LAK ΔSCF on r2SCAN geometries run on In-Ga-Zn oxide (amorphous, 4:2:3 metal atomic ratio), O atom (neighbours Ga at 2.04 Å (which has 5 O), Zn at 2.06 Å (4 O), In at 2.11 Å (4 O), In at 2.26 Å (6 O); 2.77 Å from the defect) at an O vacancy (charge +2; the missing O was bonded to 1 In, 1 Ga and 1 Zn; nearest metals In at 2.3 Å, Zn at 2.7 Å, Zn at 2.7 Å, Ga at 3.2 Å and Ga at 3.4 Å) (remark: not checked against measurements; a learned potential made the glass; includes a lasting rearrangement of the glass; without the cell's charged background, about 0.2 eV higher per unit of positive charge) finished: core-level O 1s binding-energy shift (relative to its element's mean in the defect-free film) = 0.12 eV